Calculated properties

| compound | space group | system | functional | remark | result |
|---|---|---|---|---|---|
| Hf2NbSb | P4/mmm | Zr substituting for Nb, 1 in 8 | DFT (PBEsol) | - | average DOS within approximately ±0.4 eV of the Fermi level 0.704 states/eV per atom |
| Ni$_{2}$Cu$_{5}$Al intermetallic | Pbam | - | r2SCAN meta-GGA | - | average DOS within approximately ±0.4 eV of the Fermi level 0.327 states/eV per atom |
| FePt$_{2}$Ni intermetallic | P4/mmm | - | BLYP | - | average DOS within approximately ±0.4 eV of the Fermi level 0.942 states/eV per atom; spin polarization near the Fermi level -55.44 %; highest spin magnetic moment among all atomic sites 3.182 μB |
| zirconium tantalum tungsten carbide Zr$_{2}$Ta$_{2}$WC$_{5}$ | Cm | Hf$_\text{Zr}$ (site 2 of 2), substituted fraction x = 1/6 | HSE06 hybrid DFT | - | average DOS within approximately ±0.4 eV of the Fermi level 0.229 states/eV per atom |
| Sc3SbSe2 | C2/c | Te substituting for Se (site 1 of 2), 1 in 12 | optB88-vdW | - | average DOS within approximately ±0.4 eV of the Fermi level 0.591 states/eV per atom |
| MoIr3 | P63/mmc | - | TM | - | average DOS within approximately ±0.4 eV of the Fermi level 0.635 states/eV per atom |
| Cl1 P1 S2 Zn4 | I4/mmm | - | r2SCAN meta-GGA | - | average DOS within approximately ±0.4 eV of the Fermi level 0.117 states/eV per atom |
| ZrBi | P213 | (001) surface, 11.5 Å film | r2SCAN meta-GGA | - | average DOS within approximately ±0.4 eV of the Fermi level 0.598 states/eV per atom |
| NiAs-type aluminum monophosphide | P6$_{3}$/mmc | neutral H$_\text{i}$, periodic cell with 48 atoms | DFT-LDA | - | average DOS within approximately ±0.4 eV of the Fermi level 0.131 states/eV per atom |
| lanthanum cobalt germanide LaCoGe | P4/nmm | - | OFR2 | - | average DOS within approximately ±0.4 eV of the Fermi level 0.724 states/eV per atom; spin polarization near the Fermi level 17.58 %; highest spin magnetic moment among all atomic sites 0.518 μB |
| Hf$_{2}$PtAl$_{2}$ intermetallic | P4/mbm | neutral Vac$_\text{Al}$, periodic cell with 40 atoms | DFT (PBEsol) | - | average DOS within approximately ±0.4 eV of the Fermi level 0.491 states/eV per atom |
| PtAg3 | Pm-3m | Co substituting for Pt, 1 in 8 | r2SCAN meta-GGA | doubtful | average DOS within approximately ±0.4 eV of the Fermi level 0.280 states/eV per atom; spin polarization near the Fermi level -6.48 % |
| Sc4CBi2 | I4/mmm | - | r²SCAN+rVV10+SOC | - | average DOS within approximately ±0.4 eV of the Fermi level 0.722 states/eV per atom |
| WRh$_{3}$ intermetallic | P6$_{3}$/mmc | vanadium at the tungsten position, substituted fraction x = 1/6 | DFT (PBEsol) | - | average DOS within approximately ±0.4 eV of the Fermi level 0.700 states/eV per atom |
| Nb$_{8}$Rh intermetallic | I4/mmm | - | HSE12s | - | average DOS within approximately ±0.4 eV of the Fermi level 0.761 states/eV per atom |
| titanium chromium molybdenum carbide Ti$_{2}$CrMoC$_{4}$ | P$\bar{1}$ | neutral Ti$_\text{Cr}$, periodic cell with 32 atoms | HISS | - | average DOS within approximately ±0.4 eV of the Fermi level 0.170 states/eV per atom; spin polarization near the Fermi level -12.07 %; net μ$_{spin}$ per cell 2.488 μB; highest spin magnetic moment among all atomic sites 2.504 μB |
| titanium iridium oxide TiIr$_{3}$O$_{8}$ | R$\bar{3}$ | Cl$_\text{O}$ (next to 3 Ir), substituted fraction x = 1/16 | DFT (PBEsol) | - | average DOS within approximately ±0.4 eV of the Fermi level 0.482 states/eV per atom |
| Pt$_{3}$NiCuAl$_{7}$ intermetallic | Amm2 | neutral Vac$_\text{Al}$ (site 4 of 5), periodic cell with 24 atoms | r²SCAN+rVV10 | - | average DOS within approximately ±0.4 eV of the Fermi level 0.403 states/eV per atom |
| Al2 Ba2 O9 Sr1 Ti1 | P$\bar{3}$m1 | - | r2SCAN meta-GGA | doubtful: the average over energy may be far from the value at the Fermi level itself, and can even change the other way | average DOS within approximately ±0.4 eV of the Fermi level 0.670 states/eV per atom |
| As1 Hf1 P1 Ti1 | P6$_{3}$mc | - | DFT (PBEsol) | - | average DOS within approximately ±0.4 eV of the Fermi level 0.327 states/eV per atom |
| calcium silver germanide CaAgGe$_{2}$ | Pnma | - | r2SCAN meta-GGA | - | average DOS within approximately ±0.4 eV of the Fermi level 0.240 states/eV per atom |
| Pt$_{2}$Pd intermetallic | I4/mmm | neutral Vac$_\text{Pd}$, periodic cell with 27 atoms | optB88-vdW | - | average DOS within approximately ±0.4 eV of the Fermi level 1.507 states/eV per atom |
| lanthanum gold gallium silicide La$_{2}$Au$_{4}$GaSi$_{3}$ | P$\bar{4}$m2 | Pb$_\text{Si}$ (4-fold site), substituted fraction x = 1/12 | HSE06 hybrid DFT | - | average DOS within approximately ±0.4 eV of the Fermi level 0.286 states/eV per atom |
| TaV3Te8 | P-6m2 | - | r²SCAN+D3(BJ) | - | average DOS within approximately ±0.4 eV of the Fermi level 0.429 states/eV per atom; spin polarization near the Fermi level 34.38 %; highest spin magnetic moment among all atomic sites 1.374 μB |